Compound  Symmetry  System  Functional  Remark  Result
O transfer from adsorbed HCOOH to the surface, leaving adsorbed CHOH, on Ir(111) already bearing 1.9 MeCp ligands per square nanometer  -  1.61 nm² cell  rev-vdW-DF2  this method missed its lab check on clean surfaces' barriers; the clean surface's cell may differ in width  change in transition-state energy from the clean surface, with both energies relative to the gas -0.05 eV
H loss from SiH3Cl* to form SiH2Cl* and H* on the Si-terminated (112) facet of tetragonal-phase WSi2 already carrying 9.6 Si adatoms per nm²  -  1.24 nm² cell  RPBE//rev-vdW-DF2  the surface itself rearranges  reverse activation barrier from the separately adsorbed products 1.27 eV; transition-state energy referenced to the vapor-phase reactant 0.62 eV
Nb in hcp Ru at the symmetric tilt grain boundary with boundary plane (11-23) and rotation axis [1-100]  -  most stable site, one solute atom per 0.83 nm²  r²SCAN  -  distance from the Nb solute to the nearest Ru atom 2.69 Å; Bader charge of the Nb solute 1.33 e; Voronoi volume of the Nb solute 15.9 Å³
a-In–Ga–Zn–O with cation ratio In:Ga:Zn = 2:1:3  -  In atom (neighbours O at 1.98, 2.05 and 2.06 Å; nearest metal Ga at 3.29 Å; 2.38 Å from the defect) at an O vacancy (charge +2; the missing O was bonded to 2 In and 2 Zn; nearest metals In at 2.4 Å, In at 2.4 Å, Zn at 2.6 Å, Zn at 3.4 Å and Zn at 3.5 Å)  HSE06 on r2SCAN geometries  such values missed their lab check, which had only other elements; a learned potential made the glass  ¹¹⁵In C_Q 678 MHz; asymmetry parameter η of the electric field gradient tensor 0.44
a-In–Ga–Zn–O with cation ratio In:Ga:Zn = 1:4:1  -  Zn atom (bonded to 4 O; 3.30 Å from the defect) at an O vacancy (charge +2; the missing O was bonded to 2 Ga and 2 Zn; nearest metals Ga at 2.0 Å, Zn at 2.4 Å, Ga at 2.8 Å, Zn at 2.9 Å and Zn at 3.3 Å)  r²SCAN  such values missed their lab check; a learned potential made the glass  ⁶⁷Zn C_Q 16.7 MHz; asymmetry parameter η of the electric field gradient tensor 0.50
the sublimation 1/3 Ag3(C5BrF6N2)3(s) → AgBrC5F6N2(g) (C5BrF6N2 has SMILES FC(F)(F)c1n[n-]c(C(F)(F)F)c1Br)  -  molecular crystal, space group Pbca, 8 formula units per primitive cell  r2SCAN+rVV10//rev-vdW-DF2  the same calculation in rev-vdW-DF2 missed its lab check on differences between like compounds  energy of sublimation in the static-lattice approximation 285.1 kJ mol⁻¹; ΔH_sub(298 K) estimated as ΔE_static − 2RT 280.1 kJ mol⁻¹
4H-SiC  P6_3mc  vanadium substituting for Si complexed with a C monovacancy, on the hexagonal site of C and the hexagonal site of Si, net spin 1 μB at charge +2 and 2 μB at charge +1, in a metastable form at charge +2  DD-r2SCAN + one-dimensional multiphonon theory with HSE06 coupling  such values missed their lab check badly, and real capture can be far faster  direct non-radiative multiphonon capture cross-section for holes at 300 K, defect initially in charge state +1 6.7e-18 cm²
aqueous conversion of [WF4(H2O)2] (octahedral, triplet) to [WF4(H2O)3] (capped trigonal prismatic, triplet)  -  balanced by liquid water  LC-ωPBE-D3(BJ)/SMD//B3LYP-D4 with no outer waters  not checked against measurements  standard Gibbs energy change (ΔG°, 25 °C) 50.3 kJ mol⁻¹
SiClI* → SiI* + Cl* on Co/Si-terminated CoSi2(110)  -  -  rev-vdW-DF2  not checked against measurements  reaction energy at infinite separation of the adsorbed species -0.28 eV
surface reaction CHNH2_ads → NH2_ads + CH_ads on Ni2Al3(10-11), Al termination  -  -  harmonic transition-state theory on rev-vdW-DF2  this method missed its lab check on barriers  log10(kf/s⁻¹) at 200 °C 5.3; log10(kf/s⁻¹) at 300 °C 6.8; log10(kf/s⁻¹) at 400 °C 7.9; lg(k_rev/s⁻¹) at 300 °C, site-normalised, unit coverages -12.1
zircon-type HfSiO4  -  Sc substituting for Hf, net spin 1 μB at charge 0 and 0 μB at charge -1  r²SCAN  the same atoms are lower as another defect; depends on the cell's size; from an extrapolated curve; such barriers missed their lab check, and real ones can be far lower  classical hole trapping barrier from configuration-coordinate potential energy curves, defect charge -1 before capture 0.05 eV; ΔEb for h⁺ capture (Marcus), initial charge state -1 0.05 eV
transition state of the gas-phase reaction HfCp2Cl2 + Si(NH2)4 → Hf(NH2)Cp2Cl + SiCl(NH2)3  -  singlet path; second reactant: a molecular model of an amino group; surface modeled: silicon nitride  ωB97X-D3(BJ)  -  length of the Hf-Cl bond being cleaved 3.71 Å; Mayer bond order for the Hf-Cl bond being cleaved 0.12; length of the Si-N bond being cleaved 2.41 Å; Mayer bond order for the Si-N bond being cleaved 0.29; forming Hf–N bond length 2.15 Å; forming-bond Hf-N Mayer BO 0.87
pristine cobalt (0001) substrate  -  C atom (in C2H5; bonded to 3 H and C, and to Co of the surface) of the adsorbed product of the step ZnEt2 → ZnEt* + Et*, coverage 1.19 per nm²  PBEsol ΔSCF on r2SCAN+rVV10 geometries  its lab check passed, but had no case like this; the product may have lower forms  binding energy of the C 1s photoemission line (zero at the Fermi level, calibrated using one measured line) 284.60 eV
bulk InN (P63mc) in which germanium occupies 6.25% of the indium positions (impurity density 2.0×10²¹ cm⁻³)  -  periodic array of neutral dopants, at the undoped r2SCAN lattice, no spin-orbit coupling  HSE06 on r2SCAN geometries  not checked against measurements  valence band edge shift due to doping (lowest split component) -0.622 eV; spectral weight (SW) of the lowest of the levels split from the top of the valence band 7 %; energy of the second-lowest VBM-derived level in the doped crystal relative to the undoped VBM -0.053 eV; spectral weight of the second-lowest sublevel of the split valence band edge 85 %
CaSi  Cmcm  C interstitial complexed with a Ca monovacancy, in a hole beside the vacant site  r²SCAN  -  Ω_rel (supercell size: 192 sites) 17.9 Å³; d_min(defect–Si) 1.74 Å; C–vacancy-centre distance 3.32 Å; Q_Bader(C), defect atom -2.59 e
CuAl2  I4/mcm  random distribution of Cl on the Al sublattice, 6.2 per 100 lattice sites, or 9% of the Al sites, atoms at rest, averaged over directions  LDA + Kubo-Greenwood on PBEsol geometries  the lattice partly rebuilt itself on relaxing  residual (zero-temperature) resistivity 60.7 micro-ohm cm; concentration-normalised residual resistivity of the defects 9.8 μΩ cm per % of sites